Task: estimate the r²SCAN result for Ag at the Σ7 (321)[-111] symmetric tilt grain boundary in bcc Mo (solute concentration at the boundary of 1 atom/0.93 nm²) (remark: not checked against measurements).
Answer: segregation energy to the free surface, referenced to a substitutional solute in bulk Mo, without solute migration to another surface site after cleavage (negative favours segregation) -1.43 eV